First-principles data

1. wurtzite gallium nitride (P6_3mc), Os_Ga, charge +3, spin 1, about C3v symmetry: r²SCAN on HSE06 geometries spin population summed over all Ga atoms 0.18 electrons, spin population summed over all N atoms 0.78 electrons, spin population summed over all Os atoms 1.03 electrons
2. hafnon (hafnium silicate), Ta_Si: DFT (r2SCAN) net atomic charge of Ta from Bader analysis, defect charge state +1 2.86 e, net atomic charge of Ta from Bader analysis, defect charge state 0 2.44 e, net atomic charge of Ta from Bader analysis, defect charge state -2 2.05 e, net atomic charge of Ta from Bader analysis, defect charge state -4 1.67 e, net atomic charge of Ta from Bader analysis, defect charge state -5 1.44 e
3. amorphous oxide of Ga and Zn in the atomic ratio 2:1, O atom (bonded to 3 Ga; 3.46 Å from the defect) at an O vacancy holding two H (charge +2; as one H on metal and a hydroxyl; the missing O was bonded to 2 Ga and 2 Zn; nearest metals Ga at 1.7 Å, Ga at 2.3 Å, Zn at 2.4 Å, Zn at 2.5 Å and Ga at 3.5 Å): HSE06 on r²SCAN geometries (remark: such values missed their lab check; a learned potential made the glass) ¹⁷O quadrupole coupling constant (C_Q) 6.59 MHz
4. amorphous oxide of Ga and Zn in the atomic ratio 1:1, Ga atom (neighbours O at 1.83, 1.84, 1.85 and 1.86 Å; nearest metal Ga at 2.99 Å; 4.79 Å from the defect) at an O vacancy holding one H (charge 0; as H on metal; the missing O was bonded to 1 Ga and 3 Zn; nearest metals Zn at 1.8 Å, Ga at 1.9 Å, Zn at 1.9 Å, Zn at 2.0 Å and Zn at 3.7 Å): LAK on r²SCAN geometries (remark: a learned potential made the glass; it may ionize in a larger cell; this form is never the stable one in HSE06) s-like net spin within the atom's PAW radius 0.004 electrons, α minus β p-electron population in the atom's PAW sphere 0.003 electrons, nd↑ − nd↓ in the atom's PAW sphere 0.001 electrons
5. clean InAs(110) surface, surface As atom (bonded to 3 In, and to Si of the adsorbate; 0.4 Å below the adsorbate-free surface's top heavy atom) beside the adsorbed product of the step SiH3(NiPr2) → SiH3* + NiPr2*, coverage 0.64 per nm²: HSE06 ΔSCF on r²SCAN+rVV10 geometries (remark: its lab check passed, but had no case like this; the product may have lower forms) As 3d5/2 core-level shift with respect to the substrate line 0.36 eV
6. excess boron atom in a-WSi2, in one cell, at the most stable site, with nearby atoms Si 1.97, Si 2.04, Si 2.10, W 2.24, W 2.25, W 2.32 Å away, without zero-point energy: RPBE on rescaled r²SCAN geometries (remark: not checked against measurements; a site's energy may be too low, if the glass itself settled; a learned potential made the glass) minimum solution energy over sites, per atom, relative to α-rhombohedral B -0.17 eV
7. N adatom on Mo(211): r²SCAN+rVV10 (remark: the slab's magnetism may be an artefact) closest Mo separation at the diffusion saddle point (lowest-barrier hop) 1.92 Å, transition-state height above the clean surface's topmost atom, for the lowest-barrier hop 0.52 Å, Bader partial charge at the lowest-barrier hop's transition state -1.28 e, adatom local spin magnetic moment, magnitude, by Hirshfeld analysis at the saddle of the minimum-barrier hop 0.00 Bohr magnetons
8. polar orthorhombic ZrO2 (S.G. 29, Pca21), 3.12% O site vacancies, uncompensated, clamped to the polar phase's (111) plane at +2% biaxial strain, in its own lowest orientation, Zr32O62 cell: DFT (PBEsol) (remark: not checked against measurements) minimum pseudocubic lattice parameter 5.086 Å, pseudocubic lattice parameter bpc, with apc ≤ bpc ≤ cpc 5.090 Å, longest pseudocubic axis 5.298 Å